Calculated properties

According to RPBE on r2SCAN+rVV10 geometries, a Pca2_1 ZrO2(001) ferroelectric capacitor with Si-terminated WSi2(001) electrodes under short-circuit boundary conditions (8 cation planes thick, tetragonal WSi2 strained to fit the film, abrupt single-domain model, polarization counted from cubic fluorite, polarized from bottom to top, with one O moved from the film's outermost layer into the electrode at the top interface, one per 53 Å², neutral cell) (remark: the same calculation in r2SCAN+rVV10 missed its lab check) has an energy to move that O into the electrode of 4.00 eV.

At the PBEsol on r2SCAN+rVV10 geometries level, a polar Pca2_1 ZrO2(001) slab between the O faces of two IrO2(100) electrodes shorted together (8 cation planes thick, rutile IrO2 strained to fit the film, single domain, polarization counted from cubic fluorite, polarized from bottom to top, with one O moved from the film's outermost layer into the electrode at the bottom interface, one per 80 Å², neutral cell) (remark: the same calculation in r2SCAN+rVV10 missed its lab check; an electrode reconstructed; the film didn't stay uniform, so its phase and any polarization are only the starting ones) shows an energy to move that O into the electrode of 5.54 eV.